Relaxed structures from a DFT study of an O vacancy near the interface of Al2O3 on In-terminated InP(001)

They can include metastable forms and reference structures, such as a clean host or a free molecule. Learned potentials proposed many of the starting structures, and made any amorphous part.

A periodic cell (Al58H2In56O97P48), relaxed in r2SCAN:
261
Lattice="11.8136 0 0 0 11.8136 0 0.3338 0.4991 31.6408" pbc="T T T"
In 9.013 3.034 0.15
In 2.746 3.289 0.119
In 6.475 5.69 0.091
In 11.588 6.372 0.138
O 7.914 10.871 0.128
In 3.331 8.887 0.331
In 0.48 11.81 0.381
In 6.069 0.03 0.49
In 8.892 9.2 0.895
P 4.514 4.727 1.548
P 10.322 4.687 1.642
P 1.539 7.548 1.649
P 7.433 1.793 1.708
P 1.598 1.749 1.829
P 7.318 7.481 1.81
P 4.473 10.55 1.914
P 10.588 10.71 1.949
In 5.909 3.291 3.146
In 3.054 6.138 3.127
In 8.947 0.344 3.238
In 11.841 3.247 3.16
In 8.899 6.094 3.25
In 0.205 9.056 3.233
In 3.038 0.281 3.331
In 5.933 9.038 3.329
P 1.578 4.663 4.648
P 4.561 1.764 4.72
P 10.403 1.803 4.734
P 7.411 4.653 4.732
P 10.438 7.598 4.667
P 7.498 10.572 4.675
P 4.428 7.588 4.759
P 1.581 10.57 4.771
In 0.102 6.133 6.147
In 8.97 9.089 6.148
In 6.018 0.235 6.169
In 11.869 0.256 6.166
In 3.023 3.2 6.167
In 8.906 3.216 6.22
In 5.959 6.145 6.201
In 3.028 9.104 6.25
P 7.463 7.64 7.648
P 1.549 1.722 7.657
P 7.459 1.708 7.694
P 4.487 4.663 7.679
P 10.421 4.687 7.665
P 1.534 7.613 7.687
P 4.528 10.595 7.681
P 10.407 10.578 7.656
In 3.022 0.248 9.139
In 5.97 3.195 9.147
In 11.882 3.19 9.137
In 3.019 6.139 9.147
In 8.94 6.168 9.127
In 5.99 9.101 9.145
In 11.866 9.099 9.14
In 8.94 0.226 9.152
P 4.489 1.727 10.632
P 10.419 1.705 10.634
P 1.522 4.687 10.63
P 7.461 4.689 10.61
P 4.516 7.6 10.623
P 10.408 7.62 10.644
P 1.522 10.588 10.617
P 7.461 10.568 10.639
In 2.982 9.063 12.039
In 11.871 0.225 12.142
In 5.997 0.265 12.088
In 2.998 3.211 12.081
In 8.945 3.216 12.072
In 6.002 6.147 12.124
In 11.871 6.142 12.139
In 8.92 9.079 12.113
P 4.476 10.541 13.464
P 1.511 1.777 13.585
P 7.473 1.77 13.559
P 10.405 4.646 13.627
P 4.494 4.659 13.575
P 1.527 7.645 13.614
P 7.502 7.586 13.644
P 10.358 10.554 13.617
In 3.039 0.237 14.897
In 3.01 6.123 15.032
In 5.99 9.167 14.963
In 8.919 0.296 15.061
In 5.95 3.176 15.06
In 11.777 9.03 15.113
In 11.842 3.184 15.164
In 8.956 6.071 15.166
P 4.637 1.47 16.444
P 4.602 7.59 16.446
P 1.421 10.735 16.376
P 7.282 10.764 16.469
P 7.429 4.569 16.64
P 1.569 4.697 16.576
P 10.405 1.643 16.661
P 10.493 7.449 16.741
In 2.963 9.115 17.476
In 8.812 9.115 17.548
In 3.031 2.924 17.641
In 6.312 6.425 17.956
In 0.319 0.413 18.185
In 8.83 2.975 18.166
In 6.017 0.341 18.448
In 0.469 6.154 18.432
O 1.481 7.946 18.392
O 7.278 8.105 18.599
O 1.495 2.016 18.781
O 7.755 1.384 19.142
O 4.4 3.312 19.159
H 9.592 4.04 19.3
O 2.628 10.149 19.338
O 8.584 10.227 19.378
O 3.329 5.991 19.676
O 4.281 0.669 19.767
Al 1.269 8.99 19.775
O 5.579 10.227 19.82
O 0.672 4.589 19.899
Al 7.092 9.288 19.915
Al 4.549 4.82 19.997
O 6.027 5.819 19.968
O 11.367 9.33 20.009
O 11.506 11.771 20.114
Al 1.083 2.906 20.231
Al 10.056 10.651 20.338
Al 3.931 10.836 20.343
Al 4.342 2.227 20.736
O 11.697 6.95 20.654
Al 7.912 1.405 20.95
O 11.372 2.448 20.999
O 6.207 2.173 21.113
Al 3.032 6.809 21.146
O 2.222 8.335 21.138
O 2.544 2.914 21.24
O 9.48 0.445 21.345
Al 0.409 5.486 21.381
O 7.104 8.227 21.382
Al 6.151 6.705 21.537
Al 10.909 8.333 21.516
O 4.699 4.013 21.59
O 9.518 9.559 21.648
O 8.481 3.05 21.686
Al 11.323 0.781 21.803
O 3.124 10.653 22.034
Al 10.206 3.235 22.108
Al 6.647 3.659 22.114
O 2.065 5.643 22.144
O 4.487 6.896 22.148
O 7.246 11.942 22.137
O 4.238 1.184 22.341
O 10.874 4.866 22.365
O 6.875 5.423 22.544
O 1.184 0.891 22.566
Al 3.013 4.056 22.597
O 9.78 7.374 22.636
Al 8.393 8.572 22.686
O 0.278 9.047 22.704
Al 2.101 9.257 22.674
Al 5.907 1.06 22.822
Al 8.887 11.503 23.018
Al 2.82 12.173 22.987
O 10.785 11.458 23.238
O 10.9 2.303 23.445
O 6.448 2.665 23.569
Al 10.172 5.971 23.588
O 1.531 3.727 23.764
O 2.844 8.086 23.817
O 4.072 4.721 23.895
Al 3.754 6.53 23.944
O 8.421 9.978 23.878
Al 0.955 2.042 23.954
O 7.503 7.692 24.01
Al 11.691 10.203 24.013
O 8.746 1.105 24.161
Al 7.207 5.982 24.232
O 1.692 10.241 24.339
O 8.884 5.159 24.437
O 2.741 1.232 24.545
O 6.076 0.428 24.608
O 11.608 6.364 24.582
Al 7.249 1.738 24.816
Al 1.092 5.103 24.866
O 5.231 6.78 24.877
Al 10.202 1.651 25.105
Al 2.318 8.852 25.311
Al 8.015 8.946 25.298
O 11.986 1.449 25.41
Al 4.991 4.628 25.414
O 6.74 4.774 25.436
O 2.511 5.992 25.368
O 10.81 9.532 25.394
O 6.197 9.542 25.59
O 9.254 7.559 25.808
Al 11.107 7.716 25.812
Al 8.445 4.124 25.94
O 10.138 3.32 26.014
Al 3.665 1.42 26.063
O 4.582 3.003 26.135
Al 5.333 8.091 26.069
Al 6.017 11.24 26.091
O 7.752 2.493 26.263
O 9.634 0.478 26.505
O 0.978 4.303 26.455
O 1.015 8.418 26.451
O 3.621 8.556 26.474
O 4.497 11.805 26.762
O 8.401 9.74 26.896
Al 10.044 10.552 26.874
Al 0.727 0.955 26.965
O 4.459 5.389 27.036
Al 2.586 5.094 27.116
O 12.053 11.14 27.081
O 10.994 6.524 27.183
O 2.339 1.491 27.268
Al 11.379 3.566 27.26
Al 9.219 6.633 27.312
O 6.474 7.474 27.303
O 8.565 5.03 27.494
O 6.879 12.055 27.463
Al 8.355 1.304 27.647
Al 0.542 9.596 27.733
Al 4.784 3.65 27.904
O 11.536 1.962 28.033
Al 2.768 7.994 27.989
O 1.89 6.444 28.07
O 10.72 9.375 28.214
O 3.043 3.823 28.327
Al 7.545 8.872 28.334
Al 5.558 6.35 28.399
Al 12.036 6.137 28.53
O 4.816 2.052 28.615
Al 5.267 12.118 28.6
O 6.086 4.639 28.708
O 8.782 7.504 28.711
O 8.365 2.647 28.811
O 11.622 4.441 28.824
O 1.964 9.46 28.756
O 5.959 9.664 28.782
Al 3.001 1.987 28.913
O 4.159 7.467 28.864
Al 7.806 4.246 28.977
O 9.329 12.152 29.093
O 3.45 11.966 29.312
Al 10.869 1.124 29.468
Al 10.01 8.463 29.641
O 11.522 7.219 29.738
O 8.485 9.634 29.716
Al 2.058 11.018 29.767
Al 5.159 8.561 29.875
O 0.388 11.808 29.892
O 6.25 7.129 29.994
Al 8.062 11.296 30.018
O 6.409 12.039 30.048
O 1.802 2.338 30.172
Al 0.537 3.55 30.22
O 10.931 2.471 30.72
O 8.117 4.831 30.651
H 4.392 3.115 30.826
O 1.262 4.841 31.18
O 10.37 8.482 31.385
O 2.134 10.754 31.478

A periodic cell (Al58H2In56O97P48, charge -1, net moment 1 μB), relaxed in r2SCAN:
261
Lattice="11.8136 0 0 0 11.8136 0 0.3338 0.4991 31.6408" pbc="T T T"
In 6.477 5.724 0.039
In 0.57 0.088 0.101
In 9.007 3.068 0.134
O 7.925 10.874 0.124
In 2.788 3.32 0.224
In 11.535 6.347 0.179
In 6.095 0.059 0.468
In 3.274 8.848 0.519
In 8.948 9.256 0.937
P 4.547 4.753 1.545
P 7.451 1.804 1.702
P 10.322 4.66 1.671
P 1.504 7.487 1.698
P 1.587 1.709 1.809
P 7.349 7.496 1.771
P 4.528 10.544 1.916
P 10.69 10.796 1.855
In 5.923 3.284 3.146
In 9.004 0.33 3.195
In 0.042 3.204 3.162
In 3.07 6.104 3.172
In 8.891 6.098 3.246
In 0.178 9.114 3.221
In 3.023 0.261 3.316
In 5.981 9.015 3.338
P 1.579 4.635 4.646
P 10.443 7.607 4.637
P 7.533 10.577 4.644
P 4.562 1.747 4.687
P 10.406 1.792 4.734
P 7.413 4.653 4.725
P 4.447 7.586 4.753
P 1.592 10.559 4.774
In 6.033 0.23 6.143
In 0.104 6.136 6.128
In 8.98 9.088 6.142
In 0.065 0.253 6.172
In 3.037 3.179 6.167
In 8.912 3.215 6.218
In 5.969 6.139 6.213
In 3.039 9.096 6.257
P 1.557 1.717 7.65
P 10.428 4.696 7.641
P 7.472 7.643 7.634
P 10.413 10.573 7.646
P 7.459 1.703 7.67
P 4.49 4.653 7.666
P 1.536 7.604 7.668
P 4.544 10.597 7.656
In 3.035 0.24 9.134
In 8.942 0.227 9.143
In 5.978 3.188 9.144
In 11.885 3.197 9.126
In 3.019 6.132 9.142
In 8.949 6.168 9.122
In 5.994 9.104 9.139
In 11.873 9.093 9.138
P 4.495 1.723 10.618
P 10.416 1.716 10.604
P 1.524 4.686 10.619
P 7.471 4.686 10.587
P 4.514 7.604 10.597
P 10.411 7.62 10.633
P 1.531 10.583 10.595
P 7.463 10.571 10.623
In 2.981 9.057 12.037
In 11.867 0.228 12.116
In 6.001 0.265 12.092
In 3.003 3.207 12.08
In 8.949 3.218 12.069
In 6.002 6.147 12.103
In 11.874 6.143 12.143
In 8.922 9.084 12.111
P 4.474 10.54 13.45
P 1.507 1.769 13.559
P 7.474 1.775 13.551
P 10.407 4.645 13.618
P 4.5 4.664 13.552
P 1.526 7.647 13.612
P 7.494 7.586 13.617
P 10.36 10.571 13.591
In 3.037 0.24 14.893
In 3.005 6.106 15.031
In 5.993 9.171 14.96
In 8.917 0.293 15.06
In 5.939 3.178 15.056
In 11.75 9.034 15.107
In 11.86 3.187 15.159
In 8.954 6.086 15.157
P 4.63 1.477 16.437
P 4.602 7.582 16.432
P 1.421 10.725 16.363
P 7.266 10.781 16.466
P 10.415 1.643 16.648
P 7.43 4.572 16.626
P 1.564 4.698 16.582
P 10.474 7.461 16.739
In 2.941 9.082 17.471
In 8.799 9.14 17.537
In 3.027 2.93 17.635
In 6.316 6.43 17.953
In 0.331 0.408 18.18
In 8.848 2.988 18.157
In 0.367 6.131 18.433
O 1.465 7.904 18.389
In 6.019 0.361 18.455
O 7.277 8.109 18.602
O 1.495 2.018 18.79
O 7.784 1.403 19.143
O 4.409 3.291 19.157
H 9.625 4.069 19.272
O 2.609 10.128 19.328
O 8.578 10.228 19.388
O 3.377 5.984 19.674
O 4.268 0.652 19.772
Al 1.256 8.953 19.766
O 5.564 10.192 19.848
O 0.698 4.59 19.935
Al 7.088 9.283 19.925
Al 4.58 4.8 19.988
O 6.061 5.799 19.969
O 11.36 9.317 20.015
O 11.514 11.761 20.11
Al 1.093 2.907 20.244
Al 10.059 10.641 20.334
Al 3.921 10.813 20.328
Al 4.336 2.208 20.737
O 11.698 6.952 20.694
Al 7.936 1.401 20.947
O 11.38 2.447 21.015
O 6.214 2.147 21.114
Al 3.056 6.8 21.137
O 2.226 8.315 21.126
O 2.562 2.909 21.245
O 9.498 0.44 21.345
Al 0.423 5.49 21.408
O 7.122 8.216 21.395
Al 6.162 6.698 21.534
Al 10.909 8.332 21.535
O 4.726 3.999 21.583
O 8.495 3.047 21.69
O 9.52 9.565 21.662
Al 11.338 0.771 21.791
O 3.127 10.64 22.016
Al 10.221 3.24 22.131
Al 6.648 3.654 22.104
O 7.266 11.928 22.129
O 2.092 5.644 22.153
O 4.504 6.911 22.151
O 4.237 1.166 22.351
O 10.887 4.872 22.4
O 6.887 5.419 22.546
O 1.192 0.888 22.562
Al 3.031 4.054 22.597
Al 2.105 9.248 22.647
O 9.79 7.378 22.667
Al 8.4 8.563 22.705
O 0.286 9.051 22.709
Al 5.917 1.054 22.791
Al 8.904 11.487 23.009
Al 2.816 12.143 22.998
O 10.795 11.463 23.243
O 10.919 2.309 23.471
O 6.456 2.663 23.556
Al 10.203 5.99 23.638
O 1.552 3.713 23.766
O 2.827 8.094 23.814
O 4.096 4.742 23.868
Al 3.739 6.545 23.941
O 8.456 9.969 23.896
Al 0.969 2.029 23.961
O 7.511 7.683 24.045
Al 11.711 10.213 24.012
O 8.76 1.097 24.151
Al 7.233 5.967 24.227
O 1.718 10.313 24.287
O 8.895 5.154 24.449
O 2.737 1.242 24.546
O 6.095 0.421 24.571
O 11.648 6.34 24.618
Al 7.263 1.733 24.786
Al 1.112 5.074 24.881
O 5.188 6.786 24.924
Al 10.22 1.618 25.099
Al 2.324 8.946 25.283
Al 8.078 8.939 25.32
O 12.007 1.403 25.421
Al 4.961 4.691 25.419
O 6.724 4.783 25.439
O 2.548 5.917 25.405
O 10.904 9.543 25.431
O 6.257 9.552 25.605
O 9.344 7.577 25.794
Al 8.442 4.114 25.926
Al 11.274 7.744 25.895
O 10.129 3.291 26.012
Al 6.019 11.249 26.043
Al 3.651 1.445 26.056
O 4.528 3.05 26.138
Al 5.318 8.141 26.07
O 7.736 2.485 26.248
O 1.159 8.289 26.407
O 3.646 8.706 26.419
O 9.655 0.448 26.491
O 0.972 4.252 26.464
O 4.524 11.851 26.727
O 8.477 9.712 26.931
Al 10.167 10.505 26.889
Al 0.716 0.946 26.997
O 4.425 5.385 27.087
Al 2.55 5.069 27.155
O 11.013 6.518 27.224
O 11.999 11.151 27.244
O 2.35 1.438 27.309
Al 11.356 3.555 27.262
Al 9.25 6.643 27.282
O 6.437 7.499 27.326
O 6.896 12.054 27.417
O 8.578 5.042 27.462
Al 8.371 1.289 27.602
Al 2.517 8.049 27.776
Al 4.771 3.676 27.904
O 11.503 1.957 28.054
O 1.849 6.396 28.124
Al 7.537 8.864 28.312
O 3.021 3.789 28.387
Al 5.453 6.369 28.365
O 10.727 9.4 28.411
Al 5.385 12.179 28.54
O 4.862 2.086 28.602
Al 12.011 6.103 28.58
O 6.091 4.666 28.699
O 8.745 7.47 28.701
O 4.025 7.573 28.694
O 8.452 2.674 28.768
O 11.627 4.396 28.839
O 1.927 9.508 28.842
O 5.958 9.71 28.766
Al 0.321 10.332 28.766
Al 3.041 1.946 28.929
Al 7.816 4.264 28.933
O 9.212 12.133 29.046
O 3.694 11.952 29.313
Al 10.681 1.185 29.448
Al 9.939 8.397 29.695
Al 5.039 8.59 29.727
O 11.397 7.086 29.822
O 8.411 9.561 29.777
Al 2.92 10.56 29.864
O 11.803 11.664 29.918
O 6.037 7.134 30.008
Al 8.037 11.241 30.02
O 6.449 12.075 30.036
O 1.718 2.113 30.135
Al 0.565 3.472 30.191
O 8.116 4.856 30.619
O 10.906 2.465 30.73
H 4.268 2.993 30.835
O 1.299 4.723 31.184
O 10.387 8.502 31.422
O 2.183 10.789 31.398

A periodic cell (Al58H2In56O97P48), relaxed in r2SCAN:
261
Lattice="11.8136 0 0 0 11.8136 0 0.3338 0.4991 31.6408" pbc="T T T"
In 9.034 3.032 0.057
In 3.125 9.089 0.074
O 1.747 10.795 0.109
O 7.922 10.942 0.12
In 2.854 3.263 0.221
In 11.463 6.546 0.203
In 6.043 0.085 0.463
In 8.746 9.2 0.835
In 0.272 11.826 1.145
P 4.514 4.779 1.52
P 10.322 4.698 1.599
P 1.489 7.687 1.595
P 7.424 1.847 1.672
P 7.254 7.452 1.784
P 4.428 10.558 1.833
P 1.624 1.868 2.024
P 10.334 10.561 2.244
In 5.899 3.326 3.127
In 3.004 6.218 3.052
In 11.805 3.368 3.241
In 8.863 6.077 3.214
In 8.789 0.427 3.347
In 5.869 9.07 3.278
In 3.097 0.263 3.369
In 0.17 8.977 3.373
P 4.563 1.807 4.733
P 10.365 1.851 4.749
P 7.381 4.674 4.731
P 1.567 4.776 4.666
P 4.393 7.61 4.727
P 10.359 7.552 4.723
P 7.39 10.584 4.713
P 1.563 10.588 4.785
In 5.96 0.263 6.224
In 11.839 0.286 6.17
In 2.997 3.248 6.155
In 8.866 3.247 6.247
In 0.067 6.154 6.217
In 5.922 6.174 6.19
In 8.911 9.116 6.161
In 3.006 9.11 6.26
P 1.525 1.757 7.642
P 10.376 10.6 7.646
P 7.43 1.731 7.714
P 4.463 4.691 7.676
P 10.384 4.697 7.699
P 1.51 7.644 7.712
P 7.419 7.657 7.653
P 4.479 10.607 7.706
In 2.979 0.277 9.15
In 8.903 6.194 9.144
In 8.918 0.244 9.162
In 5.938 3.223 9.16
In 11.859 3.2 9.155
In 2.996 6.156 9.161
In 5.957 9.119 9.163
In 11.834 9.132 9.154
P 4.462 1.746 10.632
P 10.398 1.715 10.642
P 1.5 4.702 10.633
P 7.434 4.708 10.619
P 4.49 7.615 10.633
P 10.383 7.641 10.645
P 1.491 10.613 10.626
P 7.439 10.584 10.64
In 2.955 9.081 12.045
In 5.975 0.284 12.091
In 2.976 3.228 12.091
In 8.925 3.233 12.079
In 5.978 6.164 12.14
In 11.848 6.158 12.144
In 8.898 9.097 12.12
In 11.845 0.242 12.163
P 4.458 10.556 13.457
P 1.493 1.794 13.588
P 7.455 1.783 13.556
P 4.474 4.67 13.578
P 10.389 4.657 13.627
P 7.487 7.598 13.642
P 1.509 7.655 13.613
P 10.337 10.565 13.622
In 3.026 0.254 14.897
In 2.99 6.131 15.041
In 5.977 9.182 14.958
In 8.903 0.313 15.066
In 5.933 3.186 15.065
In 11.758 9.037 15.117
In 11.829 3.201 15.174
In 8.941 6.082 15.171
P 4.631 1.473 16.437
P 4.601 7.593 16.431
P 1.409 10.742 16.36
P 7.272 10.771 16.462
P 7.419 4.574 16.636
P 1.556 4.705 16.586
P 10.396 1.653 16.66
P 10.483 7.453 16.737
In 2.96 9.119 17.447
In 8.806 9.121 17.541
In 3.027 2.927 17.642
In 6.306 6.432 17.955
In 0.313 0.412 18.179
In 8.826 2.984 18.175
O 1.477 7.948 18.355
In 6.027 0.339 18.451
In 0.46 6.159 18.457
O 7.279 8.108 18.593
O 1.493 2.009 18.77
O 7.769 1.38 19.136
O 4.418 3.299 19.138
H 9.591 4.069 19.286
O 2.642 10.146 19.304
O 8.589 10.232 19.363
O 3.344 5.975 19.65
O 4.286 0.662 19.738
Al 1.279 8.994 19.742
O 5.597 10.229 19.809
O 0.676 4.569 19.893
Al 7.106 9.284 19.921
Al 4.565 4.805 19.981
O 6.04 5.809 19.956
O 11.377 9.316 19.982
O 11.511 11.759 20.102
Al 1.087 2.89 20.23
Al 10.065 10.635 20.33
Al 3.942 10.829 20.32
O 11.685 6.916 20.613
Al 4.351 2.21 20.727
Al 7.925 1.388 20.95
O 11.372 2.437 20.992
O 6.217 2.149 21.103
Al 3.043 6.794 21.124
O 2.22 8.312 21.093
O 2.562 2.904 21.218
O 9.488 0.423 21.338
Al 0.409 5.468 21.378
O 7.116 8.214 21.38
Al 6.159 6.695 21.531
Al 10.916 8.307 21.491
O 4.72 3.991 21.565
O 9.524 9.52 21.613
O 8.493 3.034 21.677
Al 11.329 0.77 21.8
O 3.135 10.623 21.985
Al 10.216 3.229 22.116
Al 6.654 3.646 22.1
O 2.071 5.628 22.114
O 4.495 6.897 22.122
O 7.259 11.928 22.141
O 4.244 1.142 22.319
O 10.885 4.857 22.372
O 1.198 0.879 22.536
O 6.887 5.41 22.531
Al 3.023 4.051 22.577
O 9.81 7.35 22.632
Al 2.104 9.233 22.631
Al 8.42 8.544 22.684
O 0.285 9.024 22.669
Al 5.912 1.046 22.814
Al 8.899 11.491 23.021
Al 2.819 12.119 22.973
O 10.795 11.437 23.22
O 10.915 2.279 23.441
O 6.461 2.654 23.553
Al 10.207 5.971 23.624
O 1.557 3.701 23.745
O 4.098 4.736 23.84
O 2.826 8.073 23.783
Al 0.982 2.018 23.936
Al 3.749 6.539 23.939
O 8.465 9.954 23.865
O 7.54 7.668 24.016
Al 11.706 10.175 23.987
O 8.759 1.087 24.171
Al 7.238 5.962 24.219
O 1.716 10.283 24.248
O 8.903 5.128 24.427
O 2.764 1.21 24.513
O 6.079 0.434 24.604
O 11.647 6.3 24.609
Al 7.26 1.739 24.808
Al 1.124 5.057 24.878
O 5.225 6.782 24.877
Al 10.229 1.616 25.108
Al 2.317 8.912 25.269
Al 8.087 8.923 25.301
O 12.017 1.411 25.39
Al 4.985 4.665 25.375
O 6.746 4.767 25.425
O 2.563 5.909 25.38
O 10.876 9.504 25.386
O 6.266 9.547 25.566
O 9.343 7.545 25.786
Al 8.47 4.115 25.927
Al 11.271 7.706 25.881
Al 3.716 1.411 26.002
O 10.159 3.285 26.024
Al 5.318 8.141 26.038
O 4.586 3.021 26.085
Al 6.055 11.228 26.079
O 7.767 2.487 26.262
O 1.137 8.247 26.357
O 3.642 8.665 26.387
O 9.687 0.447 26.512
O 1.015 4.229 26.457
Al 10.18 10.489 26.849
O 4.543 11.818 26.755
Al 0.776 0.902 26.931
O 8.475 9.714 26.901
O 4.474 5.364 27.028
Al 2.589 5.075 27.133
O 12.087 11.086 27.093
O 2.391 1.478 27.218
O 11.013 6.499 27.242
Al 11.412 3.521 27.261
Al 9.25 6.645 27.293
O 6.458 7.516 27.286
O 6.934 12.036 27.449
O 8.584 5.04 27.467
Al 8.395 1.291 27.628
Al 4.863 3.675 27.844
Al 2.521 8.024 27.808
O 11.583 1.909 28.032
O 1.849 6.353 28.117
Al 5.482 6.394 28.337
Al 7.499 8.892 28.291
O 3.11 3.804 28.363
O 10.726 9.448 28.361
O 4.944 2.067 28.529
Al 12.014 6.082 28.607
O 4.059 7.512 28.645
Al 0.489 10.163 28.564
Al 5.32 12.081 28.563
O 6.105 4.694 28.707
O 8.737 7.514 28.684
O 5.894 9.769 28.679
Al 3.149 2.026 28.78
O 8.415 2.665 28.806
Al 7.821 4.269 28.934
O 11.67 4.347 28.854
O 1.899 9.267 28.888
O 9.315 12.142 29.103
Al 10.859 1.072 29.438
O 3.546 12.056 29.367
Al 9.94 8.453 29.636
Al 4.957 8.651 29.657
O 0.339 11.608 29.695
O 11.319 7.048 29.838
O 8.374 9.606 29.763
O 1.802 2.02 30.017
O 6.081 7.231 29.95
Al 8.042 11.301 30.006
O 6.417 12.061 30.043
Al 0.613 3.38 30.184
Al 2.029 12.027 30.193
O 8.117 4.866 30.618
O 10.992 2.35 30.739
H 4.32 2.766 30.973
O 1.393 4.564 31.181
O 10.41 8.666 31.355
In 6.763 6.249 31.607
